Simulation summary

Q: What does r²SCAN give for a Mo interstitial in c-boron nitride (charge state q = 0)?
A: The on-site force constant of Mo along the softest direction is 66.9 eV/Å², the intermediate principal value of the onsite force-constant tensor Φ_ii of the molybdenum atom is 69.7 eV/Å² and the Mo self-force constant along the stiffest principal axis is 77.5 eV/Å².